Computed values

crystal & case & method & remark & ⁷¹Ga quadrupolar coupling constant C_Q [MHz] & electric field gradient asymmetry parameter \\
\hline
a-InGaZnO4 (cooling rate 270 K/ps) & Ga atom (bonded to 4 O at 1.84 to 1.92 Å), defect-free, melt-quenched sample 5 & r2SCAN meta-GGA & such values missed their lab check; a learned potential made the glass & 23.7 & 0.69 \\